At the transition-state theory on RPBE with r2SCAN+rVV10's prefactor level, W adatom at a close-packed Ir(100) step (remark: the same calculation in r2SCAN+rVV10 missed its lab check on barriers; the adatom is metastable, as it's lower once it enters or rearranges the surface) shows a per-path rate constant for adatom hopping on the terrace at 25 °C of 3.3e-15 s⁻¹, a per-path rate constant for adatom hopping on the terrace at 100 °C of 8.3e-10 s⁻¹, a per-path rate constant for adatom hopping on the terrace at 250 °C of 0.0012 s⁻¹ and a per-path rate constant for adatom hopping on the terrace at 400 °C of 3.0 s⁻¹.
At the transition-state theory on r2SCAN+rVV10 level, Al/Al(111), single adatom at a B-type step with alternating Al and Ge edge atoms (remark: this method missed its lab check on barriers; the adatom is metastable, as it's lower once it enters or rearranges the surface; the added element's arrangement is assumed; only a scale, as the barrier is under 3 kT) shows a per-path rate constant for adatom hopping on the terrace at 250 °C of 2.9e+11 s⁻¹ and a per-path rate constant for adatom hopping on the terrace at 400 °C of 5.3e+11 s⁻¹.